First-principles data

| Compound | Space group | System | Functional | Remark | ΔEf [eV] |
|---|---|---|---|---|---|
| Zn₂SnMgO₄ | Cm, #8 | V(Zn) (q = 0) (site 2 of 2), 32-atom cell, from the pure elements | LDA | doubtful: it includes the strain energy of another functional's geometry | 0.94 |